Sn4Mg4Te3Se5 in Cmm2, no. 35 / r2SCAN+rVV10 / density 4.533 g/cm³ / mean distance to the nearest neighbour 2.700 Å / lattice constant a 8.928 Å / lattice constant b 9.114 Å / lattice constant c 12.15 Å / mean distance from the Mg site to its 8 nearest neighbours 2.918 Å
Cu2AuSn in P4/mmm, no. 123 / r²SCAN / density 11.70 g/cm³ / mean distance to the nearest neighbour 2.779 Å / lattice constant a 4.079 Å / lattice constant c 3.777 Å / mean distance from the Au site to its 12 nearest neighbours 2.814 Å
LaCuAuSn2 in I-4m2, no. 119 / r²SCAN / density 9.094 g/cm³ / mean distance to the nearest neighbour 2.841 Å / lattice constant a 4.555 Å / lattice constant c 11.21 Å / mean distance from the Sn site to its 5 nearest neighbours 2.700 Å
K2PdF6 in Fm-3m / HSE / density 3.390 g/cm³ / mean distance to the nearest neighbour 2.139 Å / lattice constant a 8.364 Å / mean distance from the K site to its 12 nearest neighbours 2.963 Å